Computed values

La6SbBi5 [C2/m], -1.5% uniaxial strain along [100] by DFT (r2SCAN) → unit-cell edge length a 8.010 Å, lattice parameter b 14.14 Å, cell length c 8.179 Å, mass density 7.607 g/cm3, ⟨d_NN⟩ 3.297 Å, minimum distance from Sb to its nearest neighbors 3.281 Å
Ga2Al4AsBi5 [P3m1] by PET-OMAD-S (machine-learned potential) → arithmetic mean of the Voigt and Reuss shear moduli 21.07 GPa, E_VRH 54.47 GPa, elastic stiffness coefficient c11 74.04 GPa, elastic stiffness coefficient c12 28.96 GPa, elastic stiffness coefficient c13 25.86 GPa, elastic stiffness coefficient c33 84.10 GPa
hexagonal CuSiTa [P6₃/mmc, No. 194] by hybrid DFT (HSE06) → atomic volume 14 Å^3/atom
rhombohedral CaCl₆Li₂Mg [R3, No. 146] by SevenNet-l3i5 (machine-learned potential) → frequency of the lowest Γ-point optical mode (negative values denote imaginary frequencies) 81.80 cm-1
orthorhombic Mo₃S₈Zr [Imm2, No. 44], (010) in-plane biaxial strain of +1% by rev-vdW-DF2 (remark: doubtful: the average over energy may be far from the value at the Fermi level itself, and can even change the other way) → density of states within about 0.4 eV of the Fermi energy 0.316 states/eV per atom
monoclinic CoGa₅LaNi [C2/m, No. 12] by hybrid DFT (HSE06) (remark: doubtful: it includes the strain energy of another functional's geometry) → E_f -0.5 eV/atom
SrNb2O6 [Pbcn], on the lattice of CaNb2O6 by DFT (r2SCAN) → electron band mass 2.67 mₑ
tetragonal ReRu₄V₅ [P4/mmm, No. 123] by MACE-MPA-0 (machine-learned potential) → atomic volume 14 Å^3/atom